First-principles data

Within transition-state theory with Eckart tunneling on ωB97M-V//ωB97X-D3(BJ), the gas-phase ligand-exchange reaction AlH(CH3)2 + BBr3 → AlH(CH3)Br + BBr2CH3 (remark: not checked against measurements; overstated, as the saddle lies below the reactants) is found to have a base-10 logarithm of the high-pressure-limit probability of reaction per collision at 100 °C of -6.7, a base-10 logarithm of the high-pressure-limit probability of reaction per collision at 200 °C of -6.5, a base-10 logarithm of the high-pressure-limit probability of reaction per collision at 300 °C of -6.3 and a base-10 logarithm of the high-pressure-limit probability of reaction per collision at 400 °C of -6.1.
Within transition-state theory with Eckart tunneling on ωB97M-V//ωB97X-D3(BJ), CrO2Cl2 + N2H4 → CrO2(NH2NH)Cl + HCl (gas-phase protonolysis) (remark: this method missed its lab check on rates) is found to have a base-10 logarithm of the high-pressure-limit probability of reaction per collision at 100 °C of -8.8, a base-10 logarithm of the high-pressure-limit probability of reaction per collision at 200 °C of -8.2, a base-10 logarithm of the high-pressure-limit probability of reaction per collision at 300 °C of -7.8 and a base-10 logarithm of the high-pressure-limit probability of reaction per collision at 400 °C of -7.4.
Within transition-state theory with Eckart tunneling on ωB97M-V//ωB97X-D3(BJ) (ωB97X-V for some structures), the gas-phase ligand exchange MoF6 + Ga(CH3)3 → Mo(CH3)F5 + Ga(CH3)2F (remark: not checked against measurements) is found to have a base-10 logarithm of the high-pressure-limit probability of reaction per collision at 100 °C of -10.7, a base-10 logarithm of the high-pressure-limit probability of reaction per collision at 200 °C of -9.6, a base-10 logarithm of the high-pressure-limit probability of reaction per collision at 300 °C of -8.9 and a base-10 logarithm of the high-pressure-limit probability of reaction per collision at 400 °C of -8.3.
Within transition-state theory with Eckart tunneling on ωB97M-V//ωB97X-D3(BJ), the gas-phase reaction Hf(CH3)2Cp2 + HOSiH2OSiH2OH → Hf(OSiH2OSiH2OH)(CH3)2Cp + CpH (path: direct proton transfer from the second OH; second reactant: a molecular model of a pair of neighbouring silanols; surface modeled: silica) (remark: not checked against measurements; part of the path wasn't followed, so the barrier may be higher) is found to have a base-10 logarithm of the high-pressure-limit probability of reaction per collision at 100 °C of -14.5, a base-10 logarithm of the high-pressure-limit probability of reaction per collision at 200 °C of -13.2, a base-10 logarithm of the high-pressure-limit probability of reaction per collision at 300 °C of -12.3 and a base-10 logarithm of the high-pressure-limit probability of reaction per collision at 400 °C of -11.6.
the gas-phase protolysis RuCp2 + PH3 → Ru(PH2)Cp + CpH was studied in transition-state theory with Eckart tunneling on ωB97M-V//ωB97X-D3(BJ) (remark: this method missed its lab check on rates; another path may be far faster), where its base-10 logarithm of the high-pressure-limit probability of reaction per collision at 100 °C equals -33.2, its base-10 logarithm of the high-pressure-limit probability of reaction per collision at 200 °C equals -26.8, its base-10 logarithm of the high-pressure-limit probability of reaction per collision at 300 °C equals -22.7 and its base-10 logarithm of the high-pressure-limit probability of reaction per collision at 400 °C equals -19.8.
the protonolysis reaction GaF3 + CH3C(O)OH → Ga(CH3C(O)O)F2 + HF in the gas phase was studied in transition-state theory with Eckart tunneling on ωB97M-V//ωB97X-D3(BJ) (remark: this method missed its lab check on rates; in ωB97M-V at 300 °C it's limited by collisions, so only an upper bound; overstated, as the saddle lies below the reactants), where its base-10 logarithm of the high-pressure-limit probability of reaction per collision at 100 °C equals 0.0, its base-10 logarithm of the high-pressure-limit probability of reaction per collision at 200 °C equals 0.0, its base-10 logarithm of the high-pressure-limit probability of reaction per collision at 300 °C equals 0.0 and its base-10 logarithm of the high-pressure-limit probability of reaction per collision at 400 °C equals -0.1.
the gas-phase protolysis Nb(OH)2Cl3 + H2O → Nb(OH)3Cl2 + HCl was studied in transition-state theory with Eckart tunneling on ωB97M-V//ωB97X-D3(BJ) (remark: this method missed its lab check on rates), where its base-10 logarithm of the high-pressure-limit probability of reaction per collision at 100 °C equals -4.9, its base-10 logarithm of the high-pressure-limit probability of reaction per collision at 200 °C equals -4.8, its base-10 logarithm of the high-pressure-limit probability of reaction per collision at 300 °C equals -4.6 and its base-10 logarithm of the high-pressure-limit probability of reaction per collision at 400 °C equals -4.5.
the gas-phase ligand exchange Pt(CH3)2(cod) + GeH4 → PtH(CH3)(cod) + GeH3CH3 (cod: 1,5-cyclooctadiene) was studied in transition-state theory with Eckart tunneling on ωB97M-V//ωB97X-D3(BJ) (remark: not checked against measurements), where its base-10 logarithm of the high-pressure-limit probability of reaction per collision at 100 °C equals -21.8, its base-10 logarithm of the high-pressure-limit probability of reaction per collision at 200 °C equals -18.2, its base-10 logarithm of the high-pressure-limit probability of reaction per collision at 300 °C equals -15.9 and its base-10 logarithm of the high-pressure-limit probability of reaction per collision at 400 °C equals -14.3.
MoCl4F + HF → MoCl3F2 + HCl (gas-phase protonolysis) was studied in transition-state theory with Eckart tunneling on ωB97M-V//ωB97X-D3(BJ) (remark: this method missed its lab check on rates), where its base-10 logarithm of the high-pressure-limit probability of reaction per collision at 100 °C equals -5.6, its base-10 logarithm of the high-pressure-limit probability of reaction per collision at 200 °C equals -5.2, its base-10 logarithm of the high-pressure-limit probability of reaction per collision at 300 °C equals -5.0 and its base-10 logarithm of the high-pressure-limit probability of reaction per collision at 400 °C equals -4.8.
the gas-phase abstraction by CH3 from Cu(N,N'-dimethylacetamidinate), giving Cu(CH3NC(CH2)NCH3) + CH4 (Me-amd: N,N'-dimethylacetamidinate) was studied in transition-state theory with Eckart tunneling on ωB97M-V//ωB97X-D3(BJ) (remark: not checked against measurements), where its base-10 logarithm of the high-pressure-limit probability of reaction per collision at 100 °C equals -9.3, its base-10 logarithm of the high-pressure-limit probability of reaction per collision at 200 °C equals -8.4, its base-10 logarithm of the high-pressure-limit probability of reaction per collision at 300 °C equals -7.7 and its base-10 logarithm of the high-pressure-limit probability of reaction per collision at 400 °C equals -7.1.
Within transition-state theory with Eckart tunneling on ωB97M-V//ωB97X-D3(BJ), the gas-phase protolysis Ta(N(CH3)2)5 + CH3CH(CH3)OH → Ta(CH3CH(CH3)O)(N(CH3)2)4 + HN(CH3)2 (remark: this method missed its lab check on rates; overstated, as the saddle lies below the reactants) is found to have a base-10 logarithm of the high-pressure-limit probability of reaction per collision at 100 °C of -4.0, a base-10 logarithm of the high-pressure-limit probability of reaction per collision at 200 °C of -4.8, a base-10 logarithm of the high-pressure-limit probability of reaction per collision at 300 °C of -5.3 and a base-10 logarithm of the high-pressure-limit probability of reaction per collision at 400 °C of -5.6.
the gas-phase reaction MoOCl4 + SiCl(OSiH3)3 → Mo(OSi(OSiH3)3)Cl5 (second reactant: a molecular model of a chloride; surface modeled: silica) was studied in transition-state theory with Eckart tunneling on ωB97M-V//ωB97X-D3(BJ) (remark: not checked against measurements), where its base-10 logarithm of the high-pressure-limit probability of reaction per collision at 100 °C equals -24.9, its base-10 logarithm of the high-pressure-limit probability of reaction per collision at 200 °C equals -21.2, its base-10 logarithm of the high-pressure-limit probability of reaction per collision at 300 °C equals -18.8 and its base-10 logarithm of the high-pressure-limit probability of reaction per collision at 400 °C equals -17.0.
the gas-phase ligand-exchange reaction SiHF3 + BH3 → SiH2F2 + BH2F was studied in transition-state theory with Eckart tunneling on ωB97M-V//ωB97X-D3(BJ) (remark: not checked against measurements), where its base-10 logarithm of the high-pressure-limit probability of reaction per collision at 100 °C equals -12.4, its base-10 logarithm of the high-pressure-limit probability of reaction per collision at 200 °C equals -10.7, its base-10 logarithm of the high-pressure-limit probability of reaction per collision at 300 °C equals -9.5 and its base-10 logarithm of the high-pressure-limit probability of reaction per collision at 400 °C equals -8.7.
Within transition-state theory with Eckart tunneling on ωB97M-V//ωB97X-D3(BJ), HfCl3F + HF → HfCl2F2 + HCl (gas-phase protonolysis) (remark: this method missed its lab check on rates) is found to have a base-10 logarithm of the high-pressure-limit probability of reaction per collision at 100 °C of -3.2, a base-10 logarithm of the high-pressure-limit probability of reaction per collision at 200 °C of -3.4, a base-10 logarithm of the high-pressure-limit probability of reaction per collision at 300 °C of -3.4 and a base-10 logarithm of the high-pressure-limit probability of reaction per collision at 400 °C of -3.5.
Within transition-state theory with Eckart tunneling on ωB97M-V//ωB97X-D3(BJ), the gas-phase abstraction Ti(N(CH3)2)2Cl2 + SiH3 → Ti(N(CH3)2)2Cl + SiH3Cl (remark: not checked against measurements; overstated, as the saddle lies below the reactants) is found to have a base-10 logarithm of the high-pressure-limit probability of reaction per collision at 100 °C of -5.6, a base-10 logarithm of the high-pressure-limit probability of reaction per collision at 200 °C of -5.6, a base-10 logarithm of the high-pressure-limit probability of reaction per collision at 300 °C of -5.5 and a base-10 logarithm of the high-pressure-limit probability of reaction per collision at 400 °C of -5.5.
Within transition-state theory with Eckart tunneling on ωB97M-V//ωB97X-D3(BJ), gas-phase oxidative addition of H2O at Rh(hfac)(CO) to form RhH(hfac)(OH)(CO) (hfac: hexafluoroacetylacetonate) (remark: this method missed its lab check on rates; may be far slower at low pressure) is found to have a base-10 logarithm of the high-pressure-limit probability of reaction per collision at 100 °C of -7.4, a base-10 logarithm of the high-pressure-limit probability of reaction per collision at 200 °C of -6.9, a base-10 logarithm of the high-pressure-limit probability of reaction per collision at 300 °C of -6.5 and a base-10 logarithm of the high-pressure-limit probability of reaction per collision at 400 °C of -6.2.